| crystal | space group | case | theory | theoretical energy gap [eV] |
|---|---|---|---|---|
| TiPt2(0 1 0) surface | Immm | thickness t = 11.3 Å | r2SCAN+SOC | 0.00 |